{"compound": "C₁₉H₁₉FeN", "space_group": "P2₁", "method": "r2SCAN+rVV10", "electron band mass [m0]": 12.00}
{"compound": "Tl2ZnCl2F2", "space_group": "C2/m", "method": "r2SCAN+rVV10", "electron band mass [m0]": 0.43}
{"compound": "C₃₂H₂₈MnO₁₀", "space_group": "P1̄", "method": "r2SCAN+rVV10", "electron band mass [m0]": 14.00}
{"compound": "Ra3OsO7", "space_group": "P4/mbm", "method": "r2SCAN", "electron band mass [m0]": 1.80}
{"compound": "Ag₃HfS₈Sc₃", "space_group": "C2/m", "method": "r2SCAN", "electron band mass [m0]": 0.97}
{"compound": "Cl₆LiMgY", "space_group": "P3̄1c", "method": "r2SCAN", "electron band mass [m0]": 2.80}
{"compound": "BaCN2", "space_group": "P3121", "method": "r2SCAN", "electron band mass [m0]": 0.73}
{"compound": "CaITeTl", "space_group": "R3m", "method": "r2SCAN+rVV10", "electron band mass [m0]": 1.20}
{"compound": "monoclinic germania", "method": "r2SCAN", "electron band mass [m0]": 0.26}
{"compound": "Cu₂O₇PV", "space_group": "Cm", "method": "r2SCAN", "electron band mass [m0]": 7.50}
{"compound": "MnGaTeO6", "space_group": "C2/c", "method": "r2SCAN+U", "electron band mass [m0]": 1.20}
{"compound": "MgHfO₃ (magnesium hafnate)", "space_group": "R3̄", "method": "r2SCAN", "electron band mass [m0]": 2.80}
{"compound": "Cu₆GeSe₈W", "space_group": "P6₃mc", "method": "r2SCAN", "electron band mass [m0]": 0.19}
{"compound": "Ge₄NaO₁₃Pr₃", "space_group": "P1̄", "method": "r2SCAN", "electron band mass [m0]": 0.46}
{"compound": "Al2O3", "space_group": "C2/c", "method": "r2SCAN", "electron band mass [m0]": 0.41}
{"compound": "NaTl2TmF6", "space_group": "C2/m", "method": "r2SCAN", "electron band mass [m0]": 0.49}